At the DFT-PBEsol level, MoRh6Ga (space group P4/mmm) shows a density of electronic states g(E) within roughly 0.4 eV on either side of the Fermi level of 0.734 states/eV per atom, a Hill-averaged shear modulus G<sub>H</sub> of 141.4 GPa, a Young's modulus (Voigt–Reuss–Hill average) of 361.9 GPa, an elastic stiffness c11 of 492.9 GPa, an elastic stiffness c12 of 115.8 GPa and an elastic stiffness c13 of 205.1 GPa.
According to DFT (LDA), FeV (space group Pm-3m) (-3% biaxial strain in the (001) plane) (remark: doubtful; without LO-TO splitting) has a highest phonon wavenumber at q = 0 (without LO–TO splitting) of 196 1/cm.